DFT results

Calculations on HfTa2C2 in Immm with GGA-PBEsol yield a density of states within about 0.4 eV of the Fermi energy of 0.315 states/eV per atom.
With r²SCAN+D3(BJ), we obtain for Nb9BiS17 in R3m a density of states within about 0.4 eV of the Fermi energy of 0.459 states/eV per atom.
Calculations on cobalt on the titanium site (site 2 of 3) in Ti$_2$S$_3$ in R$\bar{3}$ (site fraction 1/12) with HSE12s yield a density of states within about 0.4 eV of the Fermi energy of 0.006 states/eV per atom and a max. atomic spin moment m$_s$ of 2.056 μB.
Calculations on zirconium on the lanthanum site in In$_8$IrLa$_2$ in Cmmm (site fraction 1/6) with r²SCAN yield a density of states within about 0.4 eV of the Fermi energy of 0.373 states/eV per atom.
Calculations on hafnium on the vanadium site in Ru$_5$VTa$_2$ in Pbam (site fraction 1/4) with revTPSS yield a density of states within about 0.4 eV of the Fermi energy of 0.567 states/eV per atom.
With rev-vdW-DF2, we obtain for a neutral calcium-on-tungsten antisite defect in W$_2$CaB$_6$ in Immm (supercell size: 27 atoms) a density of states within about 0.4 eV of the Fermi energy of 0.228 states/eV per atom.
With r²SCAN-L, we obtain for antimony on the tellurium site (site 2 of 3) in a sheet of TaHf$_2$S$_3$Te$_3$ (site fraction 1/9) a density of states within about 0.4 eV of the Fermi energy of 0.378 states/eV per atom.
Calculations on scandium on the niobium site (site 2 of 2) in α-Nb$_2$C in Pnma (site fraction 1/16) with GGA-PBEsol yield a density of states within about 0.4 eV of the Fermi energy of 0.576 states/eV per atom.